Calculated properties

crystal & system & theory & remark & result \\
\hline
amorphous Si-O-C network in which 9% of the atoms are C and none are H (model stoichiometry Si42C10O64) & reaction Si-C + H2 → Si-H + H-C of one molecule with one Si-C bond, at one 2.05 Å bond picked for a low transition state, with the attacked Si bonded to 2 O and 2 C, and the leaving C to 4 Si at angles of 100°, 101° and 113° to the bond & transition-state theory on r2SCAN+rVV10 & not checked against measurements; the glass is a bond-switching model; other bonds change too; no tunnelling or back reaction & log10 of the attempt frequency in s⁻¹ at 900 °C, including the zero-point energy factor 7.9 \\
organosilicate glass (SiCOH) with one methyl group to three Si (modelled as Si30C10O55H30) & reaction Si-O + H2 → Si-H + H-O of one molecule with one Si-O bond, at one 1.6 Å bond picked as typical, with the attacked Si bonded to 4 O, and the leaving O to 2 Si at an angle of 164° to the bond & transition-state theory on r2SCAN+rVV10 & not checked against measurements; the glass is a bond-switching model; no tunnelling or back reaction & log10 of the attempt frequency in s⁻¹ at 25 °C, including the zero-point energy factor 10.8; log10 of the rate constant in s⁻¹ from the pre-reaction complex at 400 °C -9.6; decadic logarithm of the rate in s⁻¹, normalised per bond, with the dissolved molecules in equilibrium with 1 bar of gas at 400 °C -14.2; log10 of the attempt frequency in s⁻¹ at 400 °C, including the zero-point energy factor 10.9; log10 of the rate constant in s⁻¹ from the pre-reaction complex at 900 °C -1.0; decadic logarithm of the rate in s⁻¹, normalised per bond, with the dissolved molecules in equilibrium with 1 bar of gas at 900 °C -5.4 \\